Calculated properties

Y3Pd7Au2 (R-3m) by r2SCAN -> L* 81, color coordinate a* 1, color parameter b* 0.00, CIELAB chroma 1
Zr5C3N2 (R-3m) by r2SCAN -> L* 55, color coordinate a* 5, color parameter b* -10, CIELAB chroma 11
TiNiPd (C2/m) by r2SCAN -> L* 77, color coordinate a* 1, color parameter b* -5, CIELAB chroma 5
YMgGa (P-62m) by r2SCAN -> L* 82, color coordinate a* -3, color parameter b* 3, CIELAB chroma 4
SrPd6Al4 (P-6m2) by r2SCAN -> L* 78, color coordinate a* 1, color parameter b* 4, CIELAB chroma 4
LaYPd5Si2 (P4/mmm) by r2SCAN -> L* 83, color coordinate a* -4, color parameter b* 9, CIELAB chroma 10
Pd3Sn2P (Cmc21) by r2SCAN -> L* 80, color coordinate a* 0.00, color parameter b* 2, CIELAB chroma 2
La2MgPt4Sn3 (P-4m2) by r2SCAN -> L* 75, color coordinate a* -4, color parameter b* 14, CIELAB chroma 14
La4Ga2O (I4/mmm) by r2SCAN -> L* 77, color coordinate a* 1, color parameter b* 2, CIELAB chroma 2
SrLa2SnC (P4/mmm) by r2SCAN -> L* 70, color coordinate a* 1, color parameter b* -6, CIELAB chroma 6
BaMg9In2 (I41/amd) by r2SCAN -> L* 90, color coordinate a* 0.00, color parameter b* -2, CIELAB chroma 2
Ni2PdAs (Cmcm) by r2SCAN -> L* 77, color coordinate a* 2, color parameter b* 6, CIELAB chroma 6